compound; symmetry; system; expt.; functional; remark; result
gaseous AlMe2(OtBu); -; name: (tert-butoxo)dimethylaluminium; -; ωB97M-V//ωB97X-D3(BJ); -; "C 2p share of the orbital emptied by vertical ionization 54 %; O 2p share of the orbital emptied by vertical ionization 33 %; C 2s share of the orbital emptied by vertical ionization 4 %; H 1s share of the orbital emptied by vertical ionization 4 %; root-mean-square radius of the orbital emptied by vertical ionization 2.2 Å"
monoclinic HfO2; P21/c; F on O's site next to Sn on Hf's site, charge +1, on the O site with 3 Hf at 2.04 to 2.14 Å, atom: Hf with 6 O at 2.03 to 2.23 Å and 1 F at 2.16 Å, 2.2 Å from the defect; -; r²SCAN ΔSCF; "such values missed their lab check, which had only other elements; the frozen core may make Hf's shifts 10 to 20% too large"; "core-level Hf 4f binding-energy shift (relative to the perfect crystal) 0.52 eV; initial-state part of the Hf 4f shift (relative to the perfect crystal) 0.49 eV; final-state (screening) part of the Hf 4f shift (relative to the perfect crystal) 0.03 eV"
product surface of O-H* + MoO2Br2 → O-MoO2Br* + HBr on methylated amorphous SiO2 (a model for SiOCH with 2.8 Si-CH3 and 1.4 OH per square nanometer); -; H2 adsorbed, 1.45 nm² supercell; -; transition-state theory on rev-vdW-DF2//r²SCAN+rVV10; "not checked against measurements; one patch of a glass that a learned potential made; the slab may have a lower form"; "log10 of the rate constant of molecular desorption in s⁻¹ (150 °C) 12.7; log10 of the rate constant of molecular desorption in s⁻¹ (250 °C) 12.6; log10 of the rate constant of molecular desorption in s⁻¹ (350 °C) 12.5; log10 of the rate constant of molecular desorption in s⁻¹ (450 °C) 12.5"
W; Im-3m, no. 229; isolated [110] nanowire with a diameter of 1.28 nm, made, periodic cell containing 36 atoms; -; RPBE on rescaled r²SCAN geometries; this method missed its lab check on elements' work functions; work function 4.07 eV
aqueous conversion of [MoF2(OH)2(H2O)2] (distorted octahedral, triplet) to [MoF2(OH)2(H2O)] (trigonal bipyramidal, triplet); -; water gained or lost referenced to the liquid; -; ωB97M-V/SMD//B3LYP-D4 with no outer waters; not checked against measurements; standard Gibbs energy change at 25 °C 7.7 kJ/mol
otherwise bare β2(2×4)-reconstructed GaAs(001) surface; -; reaction Cl* + H* → HCl(g) (recombinative desorption) at a threefold atom at the trench's edge and the dimer atom that it bears (Ga-Cl and As-H), 2.55 nm² surface cell; -; transition-state theory on rev-vdW-DF2//r²SCAN+rVV10; "r2SCAN+rVV10 missed its lab check on barriers; the products lie above the transition state"; "log10 of the rate constant of crossing the barrier in s⁻¹ (400 °C) 5.3; log10 of the rate constant of crossing the barrier in s⁻¹ (550 °C) 6.7; log10 of the rate constant of crossing the barrier in s⁻¹ (700 °C) 7.7"
HfZrO4; Pc; Al on Zr's site, polar orthorhombic phase, Hf and Zr in alternate (001) planes, charge -1; -; r2SCAN; -; "Bader charge of Hf (one atom 3.3 Å from the defect's centre) 2.65 e; Bader charge of Hf (one atom 3.4 Å from the defect's centre) 2.65 e; Bader charge of Zr (mean over 2 atoms 3.5 Å from the defect's centre) 2.66 e; Bader charge of Hf (one atom 3.5 Å from the defect's centre) 2.65 e; Bader charge of O (one atom 3.6 Å from the defect's centre) -1.32 e; Bader charge of Zr (one atom 3.8 Å from the defect's centre) 2.66 e"
Mo_Cu substitutional defect in amorphous Cu50Zr50; -; averaged over sites; -; r2SCAN; "not checked against measurements; a learned potential made the glass"; substitution energy (against bulk Mo and bulk Cu) 0.88 eV
Si(NH2)3⁻ formation by electron attachment to gas-phase SiH(NH2)3 with loss of a neutral hydrogen atom; -; -; -; CCSD(T)//ωB97X-D3(BJ); not checked against measurements; thermochemical threshold energy at 0 K 3.27 eV
decomposition of SiCl2* to SiCl* + Cl* over silicon-terminated C54 TiSi2(111) with additional preadsorbed silicon (17.6 atoms/nm²); -; surface cell area 1.36 nm²; -; harmonic transition-state theory on rev-vdW-DF2; "this method missed its lab check on clean surfaces' barriers; the surface itself rearranges; the layer rearranges into a lower form than its reference; the layer has a lower arrangement that the search missed; the search may have missed a lower arrangement of the layer"; "log10 of the forward rate constant in s⁻¹ (200 °C) 4.5; log10 of the forward rate constant in s⁻¹ (300 °C) 5.9; log10 of the forward rate constant in s⁻¹ (400 °C) 7.0"
gas-phase reaction SeMe(iPr) → SeMe + iPr; -; -; -; PBE0-D3(BJ); -; "Se-C distance to the leaving ligand in the reactant 1.964 Å; total Wiberg-Mayer bond order to the leaving ligand 0.96; relaxed force constant of the bond that breaks 233 N/m; Bader charge on the leaving ligand in the reactant -0.04 e; electronic dissociation energy to unrelaxed fragments 296 kJ/mol"
AlAs; -; titanium substituting for aluminum (Ti_Al), 1E20 defects/cc, defect charge +1, free-carrier scattering off; -; HSE06 (partly with r²SCAN force constants) + T-matrix and Boltzmann transport; the same calculation in r2SCAN missed its lab check on dopants that give free carriers; lattice thermal conductivity at 300 K (with only the defect's mass change) 84.6 W/(m K)
aqueous-phase [Pd(C2H7NO)(H2O)2]2+; -; "square planar, singlet, ligand bound by 1 alcohol OH and 1 amine N, protonated at coordinated alcohol O; ligand, in any protonation state: ethanolamine"; -; B3LYP-D4/C-PCM with 12 explicit outer waters; -; "mean bond length from Pd to the ligand's amine N 2.012 Å; mean bond length from Pd to the ligand's alcohol OH 2.050 Å; mean bond length from Pd to water 2.071 Å; number of hydrogen bonds donated to the outer waters 7; number of hydrogen bonds accepted from the outer waters 2"
adsorbed B2 on Al/Co-terminated CoAl(110); -; -; -; RPBE//rev-vdW-DF2; "the same calculation in rev-vdW-DF2 missed its lab check; the surface itself rearranges"; formation energy (against BH3(g) and H2(g)) -0.37 eV
a 5-layer stack of MoS2 in AbA CaC AcA CaC AcA stacking; -; sites lettered from the bottom, anions in capitals; -; LDA; not checked against measurements; "lattice constant (fixed at the lone layer's) 3.120 Å; electrostatic potential step (vacuum above minus below) 83.4 mV; out-of-plane 2D polarization (positive upward) 0.738 pC/m"
baddeleyite-type (P21/c) Hf0.5Zr0.5O2 with Ge substituting 3.12% of the cations and uncompensated vacancies on 3.12% of the O sites; -; 0 GPa, Zr16Hf15GeO62 quasirandom supercell, single configuration; -; r²SCAN+rVV10; not checked against measurements; "mean static permittivity (at fixed strain) 18.6; mean optical permittivity 4.89; lowest principal static permittivity (at fixed strain) 15.3; middle principal static permittivity (at fixed strain) 19.2; highest principal static permittivity (at fixed strain) 21.3"
a-InGaZnO4 (cooling rate 270 K/ps); -; "In atom (bonded to 6 O; 2.46 Å from the defect) at interstitial H (charge +1; as a hydroxyl; nearest metals Ga at 2.3 Å, In at 2.5 Å, Ga at 2.5 Å, Zn at 2.6 Å and Ga at 2.7 Å)"; -; HSE06 on r²SCAN geometries; "such values missed their lab check, which had only other elements; a learned potential made the glass"; quadrupole coupling C_Q of ¹¹⁵In -78 MHz
clean (001) surface of silicon with 2×1 periodicity; -; neutral In atom on Si's site, 2.36 nm² surface cell; -; r²SCAN+rVV10; -; "mean length of the In atom's bonds to the host (in the top atomic layer) 2.56 Å; mean length of the In atom's bonds to the host (in the second atomic layer) 2.67 Å; mean length of the In atom's bonds to the host (in the third atomic layer (between the dimer rows)) 2.54 Å; mean length of the In atom's bonds to the host (in the third atomic layer (under a dimer row)) 2.77 Å; mean length of the In atom's bonds to the host (in the fourth atomic layer (between the dimer rows)) 2.55 Å; mean length of the In atom's bonds to the host (in the sixth atomic layer) 2.53 Å"
near-interfacial H_i defect in an a-Al2O3/a-SiO2 stack; -; d = 2.5 Å from interface 2 into a-Al2O3, bonding: 1 O (q = +1), 2 Al (q = -1); -; TASK; "one site in one model; its depth differs with its charge; the same calculation in HSE06 missed its lab check"; effective correlation energy U (charge 0) -3.62 eV
amorphous phase of In-Ga-Zn-O with 4:1:1 cation stoichiometry; -; Ga atom (bonded to 4 O at 1.82 to 1.85 Å), non-defective cell, melt-quench realization 3; -; r²SCAN with semicore states; "such values missed their lab check; a learned potential made the glass"; quadrupole coupling C_Q of ⁷¹Ga 20.7 MHz
Ge monovacancy in free-standing puckered GeSe monolayer; -; -; -; r²SCAN+rVV10; not checked against measurements; "formation energy when neutral (from diamond-structure Ge) 0.80 eV; formation energy when neutral (Ge-rich) 0.80 eV; formation energy when neutral (Se-rich) 0.63 eV"
AlN; -; beryllium–vacancy defect pair (Be_Al–Vac_Al), μ_tot(q = +1) = 1 μB, μ_tot(q = 0) = 0 μB, q = +1 in a metastable atomic configuration; -; HSE06; "the same atoms are lower as another defect; may be a broken-symmetry spin state; the spin is unsure"; "mass-weighted displacement ΔQ between the charge states (+1/0) 1.90 amu^½ Å; largest displacement of an atom between the charge states (+1/0) 0.42 Å"
AlRu; Pm-3m, no. 221; shear plane (110), shear direction [001], isotropic tension held at 2 GPa, remaining stresses relaxed, with the hydrostatically expanded crystal as the stress and strain reference; -; r2SCAN; run without spin, though a magnetic state lies lower at the highest stress; "strain normal to the plane (at 1.4% shear strain) 0.0 %; strain normal to the plane (at 3.5% shear strain) 0.2 %; strain normal to the plane (at 7% shear strain) 0.7 %; strain normal to the plane (at 10.5% shear strain) 1.5 %; strain normal to the plane (at 14% shear strain) 2.5 %; strain normal to the plane (at 17.5% shear strain) 3.7 %"
an adlayer of NH2 on Rh(211); -; 1.07 nm² cell; -; rev-vdW-DF2; -; "work function (7.5 per nm²) 2.73 eV; mean Bader charge per adsorbate (7.5 per nm²) -0.30 e; work function (9.4 per nm²) 2.49 eV; mean Bader charge per adsorbate (9.4 per nm²) -0.31 e; work function (11.2 per nm²) 2.35 eV; mean Bader charge per adsorbate (11.2 per nm²) -0.32 e"
neutral Fe atom interacting with a neutral Pd atom in vacuum; -; lowest-energy electronic solution found, classical scattering integral over the repulsive part of the pair potential, Fe impact on Pd at rest, energy as E_lab; -; scalar-relativistic r²SCAN; not checked against measurements; "nuclear stopping cross section (at 152 eV) 265 eV Å²; nuclear stopping cross section (at 457 eV) 504 eV Å²; nuclear stopping cross section (at 1525 eV) 948 eV Å²; nuclear stopping cross section (at 4574 eV) 1540 eV Å²"
gaseous N2F4⁻; -; doublet, in loosely held pieces, anion of: tetrafluorohydrazine; -; ωB97X-D3(BJ); -; "least positive Hirshfeld charge on one F atom -0.38 e; most positive Hirshfeld charge on one F atom -0.09 e; Hirshfeld charge on each N atom -0.03 e; lowest Hirshfeld spin population on one F atom 0.00; highest Hirshfeld spin population on one F atom 0.41; Hirshfeld spin population on each N atom 0.10"
InGaZnO4 (space group R3m) doped with 1.4×10²¹ cm⁻³ Si on 11.1% of the Ga sites; -; non-SOC calculation, crystal with distinct Ga and Zn layers, ordered array of charge-neutral dopants, undoped lattice constants from r2SCAN; -; HSE06 on r²SCAN geometries; not checked against measurements; dopant scattering potential for electrons (rms matrix element times cell volume, between states 0.73 Å⁻¹ apart and 1.51 eV from the band edge) 18 eV Å³
H-passivated Si(110) with a single H bonded to every outermost Si atom; -; aniline adsorbed, at a gas pressure of 10 Pa, in a 1.25 nm² simulation cell; -; transition-state theory on optB88-vdW//r²SCAN+rVV10; not checked against measurements; log10 of the equilibrium fractional coverage by the intact molecule, ignoring reactions (250 °C) -7.3
(111)-oriented CoSi2 with a bare surface ending in the atomic planes Si, Co, Si; -; "O atom (in C4CoO4; bonded to C; O-C 1.15 Å; one of 6 alike) of reacted Co2(CO)8 (split into 2 × C4CoO4 (on Co and Si)), surface concentration Γ = 0.91 nm⁻²"; -; PBEsol ΔSCF on r²SCAN+rVV10 geometries; "not checked against measurements; other products may be lower"; core-level O 1s binding-energy shift (relative to O bonded to C in gaseous Co2(CO)8, the mean over its unlike such atoms, after adding the adsorbate-free surface's work function) -1.96 eV
an isolated pair of neutral Ti and Se atoms; -; lowest electronic state found; -; scalar-relativistic r²SCAN; -; "energy of the next electron configuration found above the lowest (1.5 Å apart) 0.53 eV; energy of the next electron configuration found above the lowest (1.6 Å apart) 0.59 eV; energy of the next electron configuration found above the lowest (1.8 Å apart) 0.88 eV"
Fe2P-type Pt2Ge; P-62m, no. 189; -; a = 6.683, c = 3.527 Å (Fe2P type); r2SCAN; -; "lattice constant a 6.714 Å; lattice constant c 3.568 Å"
shorted BaTiO3-based FeCAP (P4mm phase, (001) orientation) with V(001) electrodes; -; 16 cation planes thick, ending in TiO2 below and BaO above, bcc V strained to fit the film, abrupt single-domain model, polarized away from the top interface, planes counted from the interface that the polarization points away from; -; r²SCAN+rVV10; "not checked against measurements; the electrode is strained by up to 5.9%"; "out-of-plane polar cation-anion offset in cation plane 13 0.11 Å; out-of-plane polar cation-anion offset in cation plane 14 0.11 Å; out-of-plane polar cation-anion offset in cation plane 15 0.09 Å; out-of-plane polar cation-anion offset in cation plane 16 0.01 Å"